formula & space group & functional & result \\
\hline
Na2BaV2O7 & R32 & r2SCAN & hole effective mass in the ab plane 11 m_0; effective hole mass along the crystallographic c axis 6.3 m_0 \\
CsNaTiO3 & Cmcm & r2SCAN & effective hole mass along the crystallographic c axis 0.79 m_0; hole effective mass along the b axis 22 m_0; hole eff. mass (a direction) 41 m_0 \\
ilmenite cadmium metastannate & R-3 & r2SCAN & hole effective mass in the ab plane 6.6 m_0; effective hole mass along the crystallographic c axis 2.0 m_0 \\
Fe3P6O20 & C2221 & r2SCAN+U & hole eff. mass (a direction) 2.7 m_0; hole effective mass along the b axis 4.0 m_0 \\
Y2VO4(AsO4) & I-4m2 & r2SCAN & hole effective mass in the ab plane 3.2 m_0; effective hole mass along the crystallographic c axis 6.9 m_0 \\
FrTiPo2 & C2/c & r2SCAN+rVV10 & effective hole mass along the crystallographic c axis 3.2 m_0 \\
C14H8Cl4K2O5 & C2/c & r2SCAN+rVV10 & hole effective mass along the b axis 5.8 m_0; hole effective mass at 2° from the normal to the ab plane 39 m_0 \\
CuHf2F11 & C2/c & r2SCAN & hole eff. mass (a direction) 2.3 m_0; hole effective mass along the b axis 5.7 m_0 \\
Mg2P2Se6 & C2/m & r2SCAN+rVV10 & hole effective mass at 4° from the normal to the ab plane 4.7 m_0; mh* perpendicular to that direction 0.62 m_0 \\
silver sulfide bromide & Cmcm & r2SCAN & hole effective mass along the b axis 0.69 m_0; hole eff. mass (a direction) 0.80 m_0; effective hole mass along the crystallographic c axis 1.3 m_0 \\
La2InRhO6 & P21/c & r2SCAN & hole effective mass along the b axis 2.2 m_0; hole eff. mass (a direction) 2.5 m_0; out-of-plane hole effective mass (⊥ ab) 3.0 m_0 \\
KIrHCl6 & P1 & r2SCAN+rVV10 & hole mass 17° off the a-axis 2.3 m_0; hole mass along an axis tilted 16° from [110] 3.4 m_0; hole effective mass at 5° from the normal to the ab plane 12 m_0 \\